Task: estimate the MACE-MPA-0 (machine-learned potential) result for HfTi2Fe3Ir3Ga3 in Imm2, #44.
Answer: volume per atom 14.1 Å^3/atom

Task: estimate the HSE06 result for Zn_Cd⁰ (next to 3 S and 1 Se) in Cd5ZnS4Se2 in Pmm2, #25 (pure-element reservoirs, 24-atom supercell) (remark: doubtful: it includes the strain energy of another functional's geometry).
Answer: defect formation energy -0.28 eV

Q: What does PBEsol give for RaSnF6 in R-3, #148 (remark: doubtful)?
A: The isotropic Poisson ratio (VRH) is 0.227.

Q: What does HISS give for Ag_Mg in MgScZnIn in F-43m, #216 (1 in every 8 substituted)?
A: The N(E) within ~0.4 eV of EF is 0.275 states/eV per atom.

Task: estimate the PET-OMat-S (machine-learned potential) result for the (100) surface of CdZn2Te3 in Cmc21, #36 (6.6 Å thick film).
Answer: surface energy per unit area 0.19 J/m²

Q: What does GAM give for a neutral Zn vacancy (4-fold site) in RbZn4P3 in R-3m (32-atom cell)?
A: The theoretical largest energy gap near the Fermi level is 0.893 eV and the theoretical HOMO-LUMO energy gap ΔEHL is 0.000 eV.

Q: What does r2SCAN+D3(BJ) give for V_Sc⁰ (8-fold site) in Sc4PdAg3 in P4/mmm, #123 (pure-element reservoirs, 32-atom supercell)?
A: The defect formation energy is 2.18 eV.

Q: What does PBEsol give for Fe3Co in P4/nmm, #129?
A: The total magnetic moment per atom is 2.29 μB/atom.
Measurements on Fe3Co (phase not stated) find a saturation moment per atom of 2.5 μB (approximate peak value of Fe-Co alloys near this composition).

Task: estimate the PBEsol+DMFT result for Fe2Pd8Ag in C2/m.
Answer: maximum dynamically screened moment of a d shell in the paramagnetic state 3.013 μB and max. d-shell μ_inst 3.121 μB

Q: What does PBEsol give for Au3Bi3In2 in Pmmm, #47?
A: The cell length a is 4.966 Å, the unit cell dimension b is 4.553 Å, the c-axis lattice parameter is 8.354 Å, the ρ is 12.72 g/cm³, the average nearest-neighbor distance is 3.022 Å and the average nearest-neighbor distance around Bi (CN = 12) is 3.268 Å.

Task: estimate the HSE06 result for Ni_Cu in CuFeCoGe2 in P2/c, #13 (1 in every 6 substituted).
Answer: substitution energy E_sub -0.38 eV

Task: estimate the EAM (force field) result for AuAg4Al in Cmmm, #65 (remark: doubtful: it relaxed to a cell whose proportions differ from the given one's by over 8%).
Answer: bulk modulus B0 106 GPa

Task: estimate the r2SCAN result for the (0001) surface of RhAl3 in P63/mmc (3.9 Å film).
Answer: average nearest-neighbor distance 2.472 Å, separation of the film's two opposite outermost atomic planes 2.487 Å and smallest interatomic separation 2.457 Å

Task: estimate the PET-OMAD-S (machine-learned potential) result for Pt_In in rock-salt indium phosphide in Fm-3m, #225 (1 in every 16 substituted).
Answer: substitution energy E_sub -0.98 eV

Q: What does rVV10 give for V_Rh⁰ in LiZrRhSn in F-43m, #216 (periodic cell with 32 atoms)?
A: The net spin magnetization integrated over the cell is 0.971 μB and the maximum site-projected spin moment is 0.056 μB.

Task: estimate the r2SCAN+rVV10 result for the (110) surface of RhCu5 in P4/mmm, #123 (3.7 Å thick film).
Answer: surface energy per unit area 2.17 J/m²